DFT results

With rev-vdW-DF2//r2SCAN+rVV10, we obtain for the removal of one surface atom as Co(g) on initially bare CoSi2(111), ending in a Si-Co-Si trilayer, after adsorbing 0.9 Cl per nm² (1.10 nm² cell) (remark: not checked against measurements; an upper bound) a removal energy (at the easiest site found, with any ligands taken from the surface) of 6.36 eV.
Calculations on Ca on Al's site next to N on O's site in α-Al2O3 (R-3c) (charge +1, spin 1/2, about C1 symmetry, nucleus: O with 1 N at 1.42 Å and 2 Al at 1.87 to 2.07 Å, 1.42 Å from the atom with the most spin) with HSE06 (remark: this charge is never the stable one) yield a principal ¹⁷O hyperfine value (smallest in size) of 4.87 MHz, a principal ¹⁷O hyperfine value (middle in size) of 8.69 MHz, a principal ¹⁷O hyperfine value (largest in size) of -39.6 MHz and a core-polarization part of the isotropic ¹⁷O hyperfine coupling of 9.88 MHz.
With ωB97M-V with measured sublimation enthalpies and rev-vdW-DF2's formation energy of the solid, we obtain for the reaction Ti(CH3)2Cp2(g) + 2 SiH3CH3(g) → TiSi2(s) + 2 CpH(g) + 4 CH4(g) (remark: this method missed its lab check) a reaction enthalpy at 298 K of -2.22 eV.
Calculations on the ligand transfer F* + GaCl3 → Cl* + GaFCl2, which hands Cl to a top Al atom (originally bonded to 4 F and 2 O) on a-AlOF (1.39 nm² supercell) with RPBE//r2SCAN+rVV10 (remark: not checked against measurements; one site of one small amorphous model; the starting site has a lower form) yield an adsorption energy before reaction (negative if bound) of -0.27 eV and a reaction energy (from the separated reactants to the separated products) of 0.76 eV.
With PBEsol, we obtain for the band of the Hf-O stretch of O bonded to Hf and Mo (mixed with the antisymmetric Hf-O stretch of O bonded to three Hf and Mo; Mo-O stretch of O bonded to three Hf and Mo; one mode per cell) at the reacting site after the step O-H* + MoO2Cl2 → O-MoO2Cl* + HCl on hydroxylated monoclinic HfO2(-111), with 2.3 terminal OH and 2.3 bridging OH per nm² (1.3 nm² cell) (remark: such values missed their lab check in r2SCAN+rVV10; the product may have lower forms) a harmonic wavenumber of 494 cm-1.
Calculations on the band of the symmetric C-H stretch of CH3 bonded to O (one mode per cell) at the reacting site before the step OMe* → O* + CH3* (earlier: OMe is adsorbed alone) on bare Mo(110) (1.1 nm² cell) with r2SCAN+rVV10 yield a mean length of the stretching bonds of 1.093 Å and a Cartesian force constant between the bond's two atoms (along the bond) of 30.0 eV/Å².
With ωB97X-D3(BJ), we obtain for the reactant complex of the gas-phase protolysis Pt(MeCp)(CH3)2(OH) + H2O → Pt(MeCp)(CH3)(OH)2 + CH4 (calculated as a singlet) a H-C distance (bond that the reaction forms) of 3.42 Å and a H-C Mayer bond order (bond that the reaction forms) of 0.00.
With HSE06 ΔSCF, we obtain for an O atom (bonded to 2 Hf at 2.05 to 2.59 Å and 2 Zr at 2.08 to 2.12 Å; 2.8 Å from the defect's centre; 2.9 Å into the orthorhombic Hf0.5Zr0.5O2 from the interface) at an O vacancy (charge 0; 4.5 Å into the orthorhombic Hf0.5Zr0.5O2 from the interface) in a stack of (100)-oriented orthorhombic Hf0.5Zr0.5O2 on amorphous SiO2 (remark: atoms' shifts narrowly missed their lab check; one small model of the interface; the alloy is an ordered stand-in) a core-level O 1s binding-energy shift (relative to the mean line inside the orthorhombic Hf0.5Zr0.5O2 without the defect) of 0.10 eV.
Calculations on an O atom (bonded to 3 In and 1 Zn; 2.80 Å from the defect) at an O vacancy (charge +2; the missing O was bonded to 3 In; nearest metals In at 2.0 Å, In at 2.5 Å, In at 3.4 Å, In at 3.5 Å and In at 3.7 Å) in non-crystalline In-Zn oxide of metal composition In:Zn = 2:1 with r²SCAN (remark: not checked against measurements; a learned potential made the glass; without the cell's charged background, about 0.2 eV higher per unit of positive charge; with the core hole its sign may differ) yield an initial-state O 1s binding-energy shift (relative to its element's mean in the defect-free film) of 0.01 eV and an initial-state O 1s binding-energy shift (relative to the same atom without the defect) of 0.12 eV.
Calculations on adsorbed OH on α-quartz SiO2(0001) carrying 9.7 F per square nanometre (non-dissociative adsorption, θ = 0.70 nm⁻²) with RPBE-D3//r2SCAN+rVV10 (remark: not checked against measurements) yield an adsorption energy (negative if bound) of -0.15 eV.
Calculations on 1L-TaOF2 in the NbOI2-type phase (structural relaxation initialized in a polar state) with r2SCAN+rVV10 (remark: this method missed its lab check; it has no polar well; another form is lower than the polar one) yield a polar displacement of the metals along the metal-oxygen chain axis of 0.000 Å.
With DD-r2SCAN, we obtain for the complex formed by a C vacancy defect and Si-site P in 4H-silicon carbide (P63mc, no. 186) (Si on h and C on k, m = 0 μB at charge +3, m = 1 μB at charge +2, q = +2 in a metastable configuration) (remark: the pair isn't bound at some charges; such barriers missed their lab check, and real ones can be far lower) a Marcus capture barrier (electron capture at charge +3) of 2.45 eV, a classical capture barrier from the configuration-coordinate curves (hole capture at charge +2) of 0.03 eV and a Marcus capture barrier (hole capture at charge +2) of 0.02 eV.
Calculations on a Zn atom (bonded to 4 O; 3.00 Å from the defect) at interstitial H (charge -1; as H on metal; nearest metals Zn at 1.6 Å, Zn at 1.7 Å, In at 3.0 Å, Zn at 3.0 Å and In at 3.1 Å) in non-crystalline In-Zn oxide of metal composition In:Zn = 1:3 with HSE06 on r2SCAN geometries (remark: such values missed their lab check; a learned potential made the glass; the structure isn't a minimum in HSE06; usually not the lowest form at this charge) yield a quadrupole coupling C_Q of ⁶⁷Zn of 20.6 MHz.
With harmonic transition-state theory on rev-vdW-DF2, we obtain for the reaction TaHCp2(NH)* → TaHCp2* + NH* on N-terminated ε-TaN(10-11) (remark: this method missed its lab check on barriers; an adsorbate's ring lies on the surface, and has nearly left its metal) a log10 of the backward rate constant in s⁻¹ (300 °C, per site at unit coverages) of 2.5.
Calculations on one Cl2 molecule in GeS2 (amorphous) (in the limiting constriction of one cell, whose centre lies 1.77 Å from the nearest atom of the undistorted network, shortest contact 3.04 Å for Cl···S) with transition-state theory on r2SCAN+rVV10 (remark: not checked against measurements; a learned potential made the glass; for the intact gas, which may also react with the glass; the gas reacts beyond the saddle; the barrier is only a lower bound for its path; uncertain by an order of magnitude or more; a real film may be far more permeable) yield a log10 of the permeability in mol/(m s Pa) (that cell's, dilute gas, 200 °C) of -20.7 and a log10 of the permeability in mol/(m s Pa) (that cell's, dilute gas, 400 °C) of -19.1.
With PBEsol on HSE06 geometries, we obtain for the complex formed by Hf-site W and Hf-site Ga in ordered Hf0.5Zr0.5O2 (Pc, no. 7) (polar orthorhombic phase, Hf and Zr in alternate (001) planes, charge -1, spin 1, about C1 symmetry, nucleus: Zr with 7 O at 2.02 to 2.31 Å, 3.41 Å from the atom with the most spin) (remark: hardly checked against measurements for such a metal; the isotropic part is numerically unsure by about 3 MHz; the isotropic part lacks core polarization) an isotropic ⁹¹Zr hyperfine coupling a of -6.27 MHz.
With rev-vdW-DF2, we obtain for Si3H8(a) → SiH3SiH2SiH2(a) + H(a) on Si-terminated TaSi2(10-12) predosed to a coverage of 15.7 F atoms/nm² (supercell area of 1.53 nm²) (remark: the layer has a lower arrangement that the search missed; the surface itself rearranges; counts from the reactant's rearranged layer; the search may have missed a lower arrangement of the layer; may include a further rebuilding of the surface) a Si-H distance in the transition state (breaking bond) of 1.92 Å, a magnitude of the transition state's imaginary frequency (rigid slab) of 453 cm-1, a net Bader charge on the adsorbate in the transition state of -0.11 e and a zero-point correction to the forward barrier of -0.02 eV.
With HSE06, we obtain for Cd-site Zn in cadmium telluride (global-minimum configuration found for each charge state) (remark: not checked against measurements) a change in formation energy at a hydrostatic volume change of -1.5% (charge 0) of -52 meV, a change in formation energy at a hydrostatic volume change of +1.5% (charge 0) of 50 meV, a change in formation energy at -2% biaxial strain in the (001) plane (charge 0) of -47 meV, a change in formation energy at +2% biaxial strain in the (001) plane (charge 0) of 50 meV, a change in formation energy at -1% strain under uniaxial stress along [110] (charge 0) of -12 meV and a change in formation energy at +1% strain under uniaxial stress along [110] (charge 0) of 12 meV.
Calculations on the complex formed by Zr-site Sr and O-site Cl in baddeleyite (zirconia) (charge -2, spin 1/2, on the O site with 3 Zr at a mean 2.09 Å, about C1 symmetry, nucleus: Zr with 7 O at 2.05 to 2.27 Å, 5.57 Å from the atom with the most spin) with r2SCAN on HSE06 geometries yield a net spin on the atom (in its Voronoi cell) of 0.006 electrons.
Calculations on Sb-substituted ZnTe (F-43m, 3.12% Sb occupancy on the Te site, 5.6×10²⁰ cm⁻³) (periodic doping, neutral charge state, lattice vectors held at pristine r2SCAN+rVV10 values, SOC off) with LAK on r2SCAN geometries (remark: not checked against measurements) yield a Fermi level below the valence band edge (undoped host with as many holes in jellium) of 0.161 eV.
Calculations on polar orthorhombic (Pca21) Hf0.5Zr0.5O2 with Sr on 6.25% of the cation sites and Nb on 12.5% of the cation sites (stress-free, one quasi-random Hf13Zr13Nb4Sr2O64 cell, single domain, axis 1 the long one and 3 along the polarization as counted from fluorite) with r2SCAN+rVV10 yield a clamped-ion piezoelectric constant e33 of 0.61 C/m², an internal-strain part of the piezoelectric constant e33 of -1.87 C/m² and a clamped-ion elastic constant C33 of 434 GPa.
Calculations on the homogeneous gas-phase protolytic reaction between TiHBr3 and H2 producing TiH2Br2 and HBr with ωB97X-D3(BJ) yield a Ti-H distance (new bond in the first product) of 1.67 Å, a Ti-H Mayer bond order (new bond in the first product) of 0.97, a Hirshfeld charge on the Ti in the first product of 0.41 e, a H-Br distance (new bond in the second product) of 1.42 Å and a H-Br Mayer bond order (new bond in the second product) of 0.99.
Calculations on carbon grain boundary diffusion in fcc copper at the Σ9 (221)[1-10] symmetric tilt GB with r²SCAN (remark: this method missed its lab check) yield a segregation energy from its most stable site in bulk Cu (negative if bound) of -0.70 eV.
With DD-PBE0 on HSE06 geometries, we obtain for the complex formed by a Ga vacancy defect and N-site S in gallium nitride (charge +1, spin 3/2, about C3v symmetry, nucleus: Ga with 4 N at 1.94 to 1.98 Å, 4.95 Å from the atom with the most spin) (remark: the ground state is unsure) a quadrupole coupling eQVzz/h of ⁶⁹Ga of 8.96 MHz and a net spin on the atom (in its Voronoi cell) of 0.000 electrons.